ordered Cd₀.₆Hg₀.₄S₀.₂Te₀.₈ (Cm, #8) by DFT (LDA) -> enthalpy of mixing ΔH_mix from the Imm2 end members Hg₅STe₄ and Cd₅STe₄ 5.381 meV/atom